Crystal	Space group	System	Functional	Remark	Result
amorphous In-Ga-Zn-O (In:Ga:Zn = 1:3:2)	-	O atom (bonded to 1 In, 1 Ga and 1 Zn at 1.83 to 2.08 Å), defect-free quenched configuration #7	r²SCAN with semicore states	such values missed their lab check; a learned potential made the glass	¹⁷O NMR quadrupolar coupling parameter C_Q 4.98 MHz
SiHN(C(CH$_{3}$)(NCH$_{3}$))(CH$_{3}$)* → Me-amd* + SiH* on the Ni(111) surface	-	Me-amd: N,N'-dimethylacetamidinate	optB88-vdW//rev-vdW-DF2	not checked against measurements	reaction energy at infinite separation of the adsorbed species -0.02 eV
amorphous Al$_{2}$O$_{3}$ with 7.2 OH/nm²	-	inhibitor layer of methanethiol (bound by MeSH + OH* → CH3S* + H2O), simulation cell cross-section 1.11 nm²	ωB97M-V//r²SCAN+rVV10	r2SCAN+rVV10 missed its lab check on layers' densities and losses; one patch of a glass that a learned potential made; the slab has a lower form	ΔE$_{rxn}$ per added molecule, 0 → 0.9 nm⁻² 0.20 eV; ΔE$_{rxn}$ per added molecule, 0.9 → 1.8 nm⁻² 0.28 eV; ΔE$_{rxn}$ per added molecule, 1.8 → 2.7 nm⁻² 0.13 eV; ΔE$_{rxn}$ per added molecule, 2.7 → 3.6 nm⁻² 0.32 eV
α-AlF3(01-12) at its fivefold site	-	reaction Al(N2H4)* + 3 F* → Al vacancy + AlF3(N2H4)(g) at a top Al atom (originally bonded to 5 F), 1.92 nm² cell	ωB97M-V//r²SCAN+rVV10	not checked against measurements	energy to desorb the etch product 6.13 eV
Ru(C$_{6}$H$_{6}$)···C$_{6}$H$_{5}$OH reactant complex on the gas-phase reaction path to RuH(OC$_{6}$H$_{5}$)(C$_{6}$H$_{6}$)	-	triplet; second reactant: a molecular model of a phenolic hydroxyl; surface modeled: an oxidised carbon mask, or a resist	ωB97X-D3(BJ)	-	hydrogen–oxygen distance for the bond that the reaction cleaves 0.96 Å; hydrogen-oxygen bond order from Mayer analysis for the bond that the reaction breaks 0.96; d(Ru–H) for the bond formed by the reaction 3.73 Å; Mayer bond order (MBO) of the Ru–H bond created during the reaction 0.00; d(Ru–O) for the bond formed by the reaction 3.69 Å; Mayer bond order (MBO) of the Ru–O bond created during the reaction 0.00
the gas-phase dissociation SnF2(OH) → SnF2 + OH	-	-	ωB97M-V//ωB97X-D3(BJ)	not checked against measurements	ΔE$_{diss}$(0 K) 1.57 eV
amorphous In-Ga-Zn-O (In:Ga:Zn = 1:4:1)	-	Ga atom (bonded to 4 O and 1 H; to 4 O without the defect; 2.19 Å from the defect) at interstitial H (charge -1; as H on metal; nearest metals Ga at 1.6 Å, Ga at 2.2 Å, Ga at 3.2 Å, Ga at 3.3 Å and In at 3.4 Å)	r2SCAN	such values missed their lab check; a learned potential made the glass; usually not the lowest form at this charge; includes a lasting rearrangement of the glass	nuclear quadrupole coupling constant C_Q of ⁷¹Ga -21.3 MHz; electric-field-gradient (EFG) asymmetry η 0.87
amorphous In-Ga-Zn-O (In:Ga:Zn = 1:2:1)	-	Ga atom (bonded to 5 O; to 4 O without the defect; 2.55 Å from the defect) at an O vacancy holding two H (charge +2; as one H on metal and a hydroxyl; the missing O was bonded to 1 In, 2 Ga and 1 Zn; nearest metals Ga at 1.7 Å, Ga at 2.2 Å, In at 2.4 Å, Zn at 2.5 Å and Zn at 3.6 Å)	r2SCAN	such values missed their lab check; a learned potential made the glass	nuclear quadrupole coupling constant C_Q of ⁷¹Ga -13.5 MHz; electric-field-gradient (EFG) asymmetry η 0.55
ferroelectric LiNbO$_{3}$	R3c, #161	Li-site Ga	DD-RSH-CAM	-	spectral width of the emission at room temperature (h⁺ capture, initial q = +1) 0.68 eV
[Ir(NH$_{3}$)$_{3}$(H$_{2}$O)$_{3}$]³⁺ complex in water	-	octahedral, spin multiplicity 1	ωB97M-V/SMD//B3LYP-D4 with no outer waters	-	lowest Wiberg bond order from Ir to ammonia 0.53; highest Wiberg bond order from Ir to ammonia 0.54; smallest Ir–O(water) Wiberg bond index (WBI) 0.30; highest WBI among the Ir–H2O bonds 0.31
cod adsorbed on Ir(211)	-	cod: 1,5-cyclooctadiene	detailed balance with unit sticking on rev-vdW-DF2	this method missed its lab check on binding energies	base-10 logarithm of the desorption rate constant in s⁻¹ at 200 °C -15.5; base-10 logarithm of the desorption rate constant in s⁻¹ at 300 °C -9.5; base-10 logarithm of the desorption rate constant in s⁻¹ at 400 °C -5.4
amorphous InGaZnO$_{4}$ with 6.9 OH/nm²	-	reaction [C4H9S]* + MoO2Cl2 → Cl* + [C4H9S]MoO2Cl at a full inhibitor layer of butanethiol (bound by BuSH + OH* → C4H9S* + H2O; 5.2 per nm²), 1.16 nm² surface unit cell, gas-phase pressure of 10 Pa	transition-state theory on HSE06-D3(BJ)//r²SCAN+rVV10	not checked against measurements; from a constrained structure, not a true saddle; one patch of a glass that a learned potential made; the slab has a lower form; the top may be a constrained point on the way into the layer; with estimated vibrations	log10 of the site-normalized net reaction rate in s⁻¹ at 250 °C, with competing channels neglected 0.2; log10 of the site-normalized net reaction rate in s⁻¹ at 400 °C, with competing channels neglected 0.1; log10 of the site-normalized net reaction rate in s⁻¹ at 550 °C, with competing channels neglected 0.0